Computed values

formula	space group	method	incompressibility [GPa]
monoclinic TiSn₃S₈	P2/m	rVV10	37
rhombohedral BaMgCu₂	R3̄m	PBEsol	40
SnSiS4	I-4	PBEsol	19
tetragonal Bi₃O₄Br	P4/mmm	LDA	76